DFT results

We ran r2SCAN+rVV10 on AlPS₄ [No. 14] and found that its Al 3p orbital occupancy per atom is 1.6, its P 3p orbital occupancy per atom is 2.8, its S 3p orbital occupancy per atom is 4.5 and its S 3p-band center vs. VBM (occupied states) is -2.54 eV.
We ran DFT (r2SCAN) on Sc₆SbAs₃S₂ [No. 12] and found that its real part of the dielectric function at 633 nm is 6.8 and its Im(ε) at 633 nm is 8.0.
We ran DFT (r2SCAN) on Ti10GaSb5 [I422] and found that its magnetic moment is 0.05 Bohr magnetons per atom.
When Sc2Ir3Ge [R-3m] is calculated with DFT (r2SCAN), the magnitude of the Ge quadrupole coupling constant is 36.3 MHz and the highest ν_NQR(Ge) is 6.05 MHz.
We ran r2SCAN+rVV10 on ordered Ba₀.₅Ca₀.₅NiSi [No. 99] (remark: metallic, and in good metals electrons carry most of the heat) and found that its PBEsol Wiedemann-Franz electronic thermal conductivity κ_el at 300 K is 22 W/(m·K), its Pugh's ductility index (B/G) is 1.37, its longitudinal sound velocity is 3.78 km/s, its transverse acoustic velocity is 2.30 km/s, its average sound velocity is 2.54 km/s, its Debye temperature is 267 K and its glass limit of κ_lat is 0.58 W/(m·K).
We ran r2SCAN+rVV10 on Y₆Bi₂AsTe₃ [No. 12] and found that its atomic volume is 29.0 Å³/atom.
When ordered Rb₁.₅Na₀.₅TlCl₃ [No. 12] is calculated with r2SCAN+rVV10, the computed smallest valence-to-conduction band separation at the same k-point is 4.03 eV and the computed band-gap energy (incl. SOC) is 3.84 eV.
We ran DFT (r2SCAN) on NbV5Ru6 [Cmmm] and found that its formation enthalpy is -0.28 eV/atom.
We ran DFT (r2SCAN) on La5RhAg4 [P4/mmm] and found that its formation enthalpy is -0.35 eV/atom.
When Ba₂Bi₃ [No. 127] is calculated with r2SCAN+rVV10, the Ba 5p orbital occupancy per atom is 6.0, the DOS-weighted average of E − E_F over occupied Ba 5p states is -14.19 eV, the Bi 6s orbital occupancy per atom is 1.9, the DOS-weighted average of E − E_F over occupied Bi 6s states is -10.71 eV, the Bi 6p orbital occupancy per atom is 3.9 and the DOS-weighted average of E − E_F over occupied Bi 6p states is -2.29 eV.
When SbICl₈ [No. 76] is calculated with r2SCAN+rVV10, the distance between the nearest iodine and chlorine atoms is 2.34 Å and the distance between the nearest antimony and chlorine atoms is 2.35 Å.
When Pd₂OCl₂ [No. 141] is calculated with DFT (r2SCAN), the effective mass of electrons is 1.70 mₑ.
When CrVS₄ [No. 5] is calculated with r2SCAN+rVV10, the average Bader volume per Cr atom is 9.0 Å3, the average Bader volume per V atom is 8.6 Å3 and the average Bader volume per S atom is 23.4 Å3.
When K₂VCl₄F₂ [No. 12] is calculated with r2SCAN+U+rVV10, the atomic volume is 22.2 Å³/atom.
When Ca3PdAu2Sn3 [P-62m] is calculated with DFT (r2SCAN), the density of states at the Fermi level with spin-orbit coupling is 0.54 per eV per atom.
When C6H10Cu2N20 [P21/c] is calculated with r2SCAN+rVV10, the pressure derivative of the band gap is -108 meV/GPa, the computed volume deformation potential of the band gap a_V is 1.85 eV, the computed logarithmic volume derivative of the minimum direct bandgap is 1.61 eV, the d ln μ/d ln V of the magnetic moment μ is -0.02 and the B is 17.1 GPa.